First-principles data

When a (110)-oriented surface of RuFe2Al3 [P4/mmm] (d_slab = 6.2 Å) is calculated with DFT-r2SCAN, the average DOS within approximately ±0.2 eV of the Fermi level is 0.702 states/eV per atom, the spin polarization near the Fermi level is -55.70 % and the largest single-site spin moment (m_max) is 2.511 μ_B.

When a (100)-oriented surface of Fe2CoPdNi2 [C2/m] (d_slab = 15.1 Å) is calculated with DFT-r2SCAN, the magnetic moment is 1.62 μ_B/atom.

When the (110) surface of Sc5RhGa4 [P4/mmm] (7.0 Å film) is calculated with DFT-HSE06, the calculated band gap is 0.00 eV.

We ran DFT-r2SCAN on a neutral I-on-V antisite in a sheet of MgVI4 (36-atom cell) and found that its net spin magnetisation per cell is 16 μ_B and its largest single-site spin moment (m_max) is 2.807 μ_B.

When a (11-20)-oriented surface of Nb2GaC MAX phase (d_slab = 4.7 Å) is calculated with DFT-r2SCAN, the average DOS within approximately ±0.2 eV of the Fermi level is 0.421 states/eV per atom.

When a (100)-oriented surface of LaRhNiSi2 [P4/nmm] (d_slab = 8.2 Å) is calculated with TASK, the work function is 3.57 eV.

When a (110)-oriented surface of NiTaO4 [I4_1md] (d_slab = 7.0 Å) is calculated with DFT-HSE06, the ionization potential (IP) is 8.72 eV.

We ran r2SCAN+rVV10 on a (110)-oriented surface of Pt2Ni3 [I4/mmm] (d_slab = 7.6 Å) and found that its work function is 5.25 eV.